{"compound": "gaseous SeCl(NEt2)", "system": "name: chloro(diethylamido)selenium", "method": "ωB97M-V//ωB97X-D3(BJ)", "weight of Se-centered 4p orbitals in the vertical-ionization hole orbital [%]": 78, "weight of Cl-centered 3p orbitals in the vertical-ionization hole orbital [%]": 17, "root-mean-square radius of the orbital emptied on vertical ionisation [Å]": 1.7}